First-principles data

- HfIrAl intermetallic (space group Cmcm): r2SCAN colour CIELAB (L*) 72, colour CIELAB (a*) 1, colour CIELAB (b*) 4, colour CIELAB (C*) 4
- C7H8S3 (space group P212121): r2SCAN+rVV10 mean Bader charge (C) -0.14 e, mean Bader charge (H) 0.07 e, mean Bader charge (S) 0.14 e
- ScVGe (space group P4/nmm): r2SCAN quadrupole coupling size (V) 1.64 MHz, highest NQR line (V) 0.352 MHz, field gradient Vzz (Ge) -0.68 ×10²¹ V/m², field gradient's asymmetry (Ge) 0.00, quadrupole coupling size (Ge) 3.25 MHz, highest NQR line (Ge) 0.541 MHz
- Na3Y3HfSe8 (sodium yttrium hafnium selenide) (space group R-3m): HSE06 calculated band gap 2.30 eV
- NiNCl2 (space group C2/m): HSE06 calculated band gap 4.22 eV
- SrLa3Cu2O8 (space group Amm2): r2SCAN mean Bader charge (Sr) 1.59 e, mean Bader charge (La) 2.11 e, mean Bader charge (Cu) 1.26 e, mean Bader charge (O) -1.31 e
- Rh2TiGe (rhodium titanium germanide) (space group I4/mmm): r2SCAN field gradient Vzz (Ge) 1.88 ×10²¹ V/m², field gradient's asymmetry (Ge) 0.00, quadrupole coupling size (Ge) 8.91 MHz, highest NQR line (Ge) 1.49 MHz
- MgCd2MnTe4 (magnesium cadmium manganese telluride) (space group Pmm2): r2SCAN+rVV10 nearest neighbours (Mn–Te) 2.72 Å, nearest neighbours (Mg–Te) 2.78 Å, nearest neighbours (Cd–Te) 2.82 Å
- MnZn3 intermetallic (space group P63/mmc): r2SCAN interband ε2 (0.5 eV) 39, interband ε2 (0.75 eV) 29, interband ε2 (1 eV) 21, interband ε2 (1.25 eV) 15, interband ε2 (1.5 eV) 13, interband ε2 (2 eV) 11
- CoPdAs6 (cobalt palladium arsenide) (space group C2/m): r2SCAN magnetisation 0.029 T, spin polarisation at Fermi level -4 %
- BiSc3(BO3)4 (space group R32): r2SCAN electrons per atom (filled shells, B 2p) 1.0, band centre from the valence band top (filled shells, B 2p) -4.56 eV, electrons per atom (filled shells, O 2p) 5.0, band centre from the valence band top (filled shells, O 2p) -2.88 eV
- Ti4RhPt3 intermetallic (space group Pm): r2SCAN shear modulus 62.4 GPa, Young's modulus 168 GPa, Poisson ratio 0.35, density 11.5 g/cm³, hydrostatic bulk modulus 170 GPa, universal anisotropy index 0.78